Simulation summary

Experimentally, HfO2 (phase not stated) has a smallest direct gap of 5.9 eV and a band gap of 5.78 eV. With HSE06, we obtain for hafnium(IV) oxide (space group #60) a theoretical least direct gap of 6.47 eV and a theoretical band gap with spin-orbit coupling of 6.41 eV.
Calculations on CuTiTe2 (copper titanium telluride) (space group #11) with r2SCAN yield a density of 6.48 g/cm³, a cohesive energy of 3.87 eV/atom and a states at Fermi level of 0.19 per eV per atom.
With r2SCAN, we obtain for σ-Ta11Pt4 an energy of formation of -0.5 eV/atom.
With r2SCAN, we obtain for Sc2TiRh5B2 (scandium titanium rhodium boride) (space group #127) an energy of formation of -0.9 eV/atom.
With r2SCAN, we obtain for the (101) face of Ni2CrSe4 (nickel chromium selenide) (space group #12) a surface energy of 0.2 J/m2.
Calculations on the (100) face of BiInS (bismuth indium sulfide) (space group #12) with r2SCAN+rVV10 yield a semilocal electron affinity of 4.27 eV and a semilocal ionisation energy of 4.83 eV.
Calculations on the point defect V(Zn)^0 in Hf-Pt-Zn compound HfPtZn (space group #63) (Zn-rich) with r2SCAN yield a defect formation energy of 1.3 eV.
Calculations on an isolated S solute atom in Ga2Hf5N3 (gallium hafnium nitride) (space group #166) with r2SCAN yield a heat of solution of S on N's site of -0.88 eV, a heat of solution of S on N's site at saturation of 1.87 eV and a change of volume by one atom of S on N's site of 10.8 Å³.
With r2SCAN, we obtain for Ta5Ni4P4 (space group I4/m) a theoretical band gap of 0.0 eV.
Calculations on chalcopyrite CuBSe2 (space group I-42d) with DD-RSH-CAM with spin-orbit coupling yield a theoretical band gap of 2.6 eV.
Calculations on barium metatantalate (space group #162) with r2SCANh yield a net moment of 0.0 μB/atom.
With HSE06, we obtain for Cs24Cr7O24(AsO4) (space group #1) a volume of 24 Å³/atom.